DFT results

Nb₂Pt (I4/mcm, tetragonal), (001) in-plane biaxial strain of -0.8% by HISS+SOC → volume 17.2 Å³/atom
Cs2NaSbBr6 (Fm-3m) by DFT-LDA → volume 33.5 Å³/atom